Formula  Symmetry  System  Method  Remark  Result  experiment
AlMo8NiTa2  P-1  -  PET-OMat-S (machine-learned potential)  without LO-TO splitting  highest-frequency Γ mode without LO–TO splitting 319 cm-1  -
AlCTiW  P-6m2  -  DFT (r2SCAN)  -  average volume per atom 13.4 Å³ per atom  -
Al4Mn8Ta3Ti  Pm-3m  -  PET-OMat-S (machine-learned potential)  -  average volume per atom 13.3 Å³ per atom  -
CCoMn2Zn  P4/mmm  -  DFT-PBEsol  doubtful  local orbital moment on the most magnetic species 0.067 μ_B  -
F6FeNi  R-3  -  AM05  -  calculated energy gap 0.00 eV  -
Cu6IrNi  P4/mmm  (001) biaxial strain, ε = +1%  SOGGA  -  density of states within about 0.2 eV of the Fermi energy 0.710 states/eV per atom; strain energy Es 0.320 meV atom⁻¹; avg. in-plane stress (+ = tension) 0.635 GPa  -
F6GaTl  R-3  (0001) biaxial strain, ε = +3%  QSGW  -  calculated energy gap 8.24 eV  -
Ag3Pt  Pm-3m  -  vdW-DF-cx  -  Fermi velocity averaged over the Fermi surface 8.633 10⁵ m/s; modulus of rigidity (Hill average) 39.96 GPa; Hill-averaged Young's modulus 109.7 GPa; c11 165.9 GPa; c12 132.2 GPa; c44 70.29 GPa  -
CrIrTe  Cmcm  -  HSE06+D3(BJ)  -  density of states within about 0.2 eV of the Fermi energy 0.222 states/eV per atom; modulus of rigidity (Hill average) 74.09 GPa; Hill-averaged Young's modulus 174.6 GPa; Poisson's ratio (Hill) 0.178  -
AlCoNbRu  Pmmm  -  PET-OMat-S (machine-learned potential)  -  average volume per atom 14.2 Å³ per atom  -
AlCrF6  P4/mmm  P4/mmm-type order, 67% pairs of dissimilar atoms  r2SCAN+rVV10  -  maximum local spin moment 2.500 μ_B; total-energy difference E − E(ordered Fm-3m) 10.39 meV atom⁻¹  -
Hg3MnSe4  P-43m  magnetic moments reversed on every other (110) plane  WC  -  calculated energy gap 0.00 eV  -
CuSb  P2_1/m  8 GPa  DFT (r2SCAN)  -  density of states within about 0.2 eV of the Fermi energy 0.366 states/eV per atom; Fermi velocity averaged over the Fermi surface 10.44 10⁵ m/s  -
CP4Si2  Aea2  shear strain of +1.8% between the [010] and [100] directions  PET-MAD-S 1.6 (machine-learned potential)  -  strain energy Es -0.005 meV atom⁻¹; τ_shear -0.053 GPa  -
HfO2 (hafnium dioxide)  Pbcn  under uniaxial strain of +1.5% in the [001] direction  G0W0+BSE  -  n_BSE(589 nm) 2.143  unstrained HfO2 (phase not stated): refractive index = 1.95 (infrared)
AgAs4Hf2  P-4m2  -  MVS  -  density of states within about 0.2 eV of the Fermi energy 0.127 states/eV per atom  -